DFT results

With r2SCAN, we obtain for GaNi2Sc7 in Cmc21, #36 a G of 24 GPa and a Young's modulus of 65 GPa. Calculations on Ba2Bi2O7Rb in I4/mmm, #139 with r2SCAN yield a total magnetic moment per atom of 0.00 μ_B/atom.